First-principles data

At the DFT (r2SCAN) level, the (010) surface of BaF4 in P21/m (ending in BaF4 over BaF4) shows a surface energy of 0.36 J/m².